[rev-vdW-DF2] adsorbed Ni6 cluster on an α-cristobalite SiO2(101) slab with areal densities of 2.4 nm⁻² for OSi(CH3)3 and 2.4 nm⁻² for OH, putative global minimum, unreacted with the surface (remark: the same calculation in r2SCAN+rVV10 missed its lab check; may include a change of the surface itself; an atom lies within the surface; rests on an intact structure that is metastable against reacting with the surface; the program warned about an electronic state): binding energy per atom against free atoms (positive if bound) = 2.83 eV
[optB88-vdW on rev-vdW-DF2 geometries] hydroxylated monoclinic HfO2(-111) with 2.3 terminal and 2.3 bridging OH per nm², ordered monolayer of the silanetriol C10H7F17O3Si (O-H* + R-Si(OH)3 → O-Si(OH)2R* + H2O, R = 1H,1H,2H,2H-perfluorodecyl), surface density 2.29 molecules per nm², 1 in each cell (remark: not checked against measurements; the silanes aren't cross-linked; protons moved, so the layer isn't quite the equation's product; includes a rearrangement of the surface): reaction energy per molecule (from the uncoated surface and the gas, negative if favourable) = -2.59 eV